| Crystal | Space group | Case | Theory | WF [eV] |
|---|---|---|---|---|
| Pr2Ga | Pnma | (001) surface | r²SCAN+rVV10 | 2.79 |